We ran r2SCAN on cubic Cs2TlAlCl6 [Fm-3m, no. 225] ((111) in-plane biaxial strain of +1.5%, no out-of-plane cell relaxation) (remark: doubtful) and found that its conduction-band effective mass is 0.47 mₑ. When monoclinic LuScC3N6 [Cm, no. 8] is calculated with r2SCAN, the conduction-band effective mass is 0.94 mₑ. When tetragonal ordered Mg0.2Cd0.8Se [I-4, no. 82] is calculated with WC, the conduction-band effective mass is 0.08 mₑ. We ran HISS on triclinic C12H24N2S2 [P-1, no. 2] (P = 4.5 GPa) and found that its conduction-band effective mass is 2.13 mₑ. We ran HSE06 on orthorhombic magnesium tetraboride [Pnma, no. 62] (ε_biax = +2.4% in the (001) plane) and found that its conduction-band effective mass is 0.44 mₑ. We ran r2SCAN on orthorhombic SrLuF5 [Immm, no. 71] (fixed SrScF5 cell) and found that its conduction-band effective mass is 0.61 mₑ. When Mg2Hg3ZnS6 [P3m1] is calculated with TASK, the conduction-band effective mass is 0.21 mₑ. When tetragonal CuGaSiTe4 [I-4, no. 82] is calculated with WC, the conduction-band effective mass is 0.38 mₑ. We ran PBEsol on rhombohedral ordered Sn0.2Si0.8C [R3m, no. 160] and found that its conduction-band effective mass is 0.33 mₑ. We ran optPBE-vdW on LuHBrI [P3m1] and found that its conduction-band effective mass is 0.88 mₑ. We ran PBEsol on trigonal Sr4TaNbO9 [P3c1, no. 158] and found that its conduction-band effective mass is 2.60 mₑ. We ran PBEsol on rhombohedral Ga2Al5P7 [R3m, no. 160] (under uniaxial strain of +2% in the [11-20] direction, other dimensions fixed) and found that its conduction-band effective mass is 0.35 mₑ. When triclinic C8H8ClNO6 [P-1, no. 2] (P = 2 GPa) is calculated with LDA, the conduction-band effective mass is 2.62 mₑ. We ran LDA on tetragonal Cs2InCl5 [P4/mmm, no. 123] (+1% [100] uniaxial strain) (remark: doubtful: the pseudopotential, basis or grid may have caused an error) and found that its conduction-band effective mass is 1.03 mₑ. We ran r2SCAN on triclinic Mg3HgTi4N8 [P1, no. 1] and found that its conduction-band effective mass is 1.02 mₑ. We ran HSE06+D3 on tetragonal pentaerythritol (C5H12O4) (P = 2 GPa) and found that its conduction-band effective mass is 0.78 mₑ. We ran LDA on hexagonal neon [P6_3/mmc, no. 194] and found that its conduction-band effective mass is 0.72 mₑ. In the lab, Ne (solid, Fm-3m) shows an electron mass of 0.5 m_e (from Wannier series of Xe impurity, impurity exciton spectra). We ran r2SCAN+rVV10 on triclinic SiGe3N4O2 [P1, no. 1] (ε_biax = +3% in the (001) plane) and found that its conduction-band effective mass is 0.35 mₑ. When triclinic C22H10Cl4N2 [P-1, no. 2] (P = 1.5 GPa) is calculated with r2SCAN+D3(BJ), the conduction-band effective mass is 1.62 mₑ. When C10H10Ru [Pnma] (+4.5% shear strain between [100] and [001]) is calculated with TASK, the conduction-band effective mass is 2.08 mₑ. When monoclinic RbZn2I5 [C2, no. 5] is calculated with SCAN, the conduction-band effective mass is 0.39 mₑ. When fergusonite lanthanum orthoniobate [C2/c, no. 15] (applied [100]–[010] shear of +0.75%) is calculated with r2SCAN (remark: doubtful), the conduction-band effective mass is 1.33 mₑ. When tetragonal CaMgGe2P4 [I-4, no. 82] is calculated with HSE06, the conduction-band effective mass is 0.26 mₑ. We ran r2SCAN on rhombohedral ordered Ga0.4Al0.6P [R3m, no. 160] (+2.4% [11-20] uniaxial strain) and found that its conduction-band effective mass is 0.36 mₑ. When orthorhombic Li2HgGeS2Se2 [Fmm2, no. 42] (ε_biax = +1% in the (001) plane) is calculated with GLLB-SC, the conduction-band effective mass is 0.20 mₑ. We ran r2SCAN on orthorhombic Pb4SnSe2Te3 [Imm2, no. 44] and found that its conduction-band effective mass is 0.15 mₑ. We ran rev-vdW-DF2 on rhombohedral Mn2Cl2BrI [R3m, no. 160] (-0.5% [0001] uniaxial strain) and found that its conduction-band effective mass is 2.08 mₑ. When CaSrPBr [R3m] is calculated with r2SCAN, the conduction-band effective mass is 0.47 mₑ. We ran HSE06+D3 on rhombohedral C4Cl3CoO4Pb [R3, no. 146] (fixed C4Cl3CoO4Ge cell) and found that its conduction-band effective mass is 2.44 mₑ. When orthorhombic ordered Si1.5Ge0.5C [Cmc2_1, no. 36] (+1% [100] uniaxial strain) is calculated with GLLB-SC, the conduction-band effective mass is 0.33 mₑ. When orthorhombic Al3NbO7 [Pnma, no. 62] is calculated with LDA (remark: doubtful), the conduction-band effective mass is 3.00 mₑ. We ran PBEsol on orthorhombic La3TiO4Cl5 [Pnma, no. 62] and found that its conduction-band effective mass is 2.19 mₑ.